First-principles data

| formula | space group | system | functional | surface energy [J/m2] |
|---|---|---|---|---|
| HfZr2Cr2N5 | #12 | (010)-oriented surface, 8.9 Å film | GGA-PBEsol | 1.32 |